Simulation summary

Within r2SCAN+U, Al2VO4 (Pnma) is found to have a magnetic moment per atom of 0.00 μB/atom.
Within r2SCAN+rVV10, Ba4Pt2HfTiO12 (P63mc) is found to have a magnetic moment per atom of 0.00 μB/atom.